{"compound": "cubic Mg₆HfS₈", "space_group": "#225", "method": "DFT-r2SCAN", "elastic constant C11 [GPa]": 126, "elastic constant C12 [GPa]": 39.8, "elastic constant C44 [GPa]": 49.6}